Compound, Method, Remark, Reaction energy at infinite separation of the adsorbed species [eV]
the reaction Ta(NH2)I2* → Ta(HI)(NH)I* on N-terminated ε-TaN(10-11), rev-vdW-DF2, this method puts whole depositions too far uphill, 1.25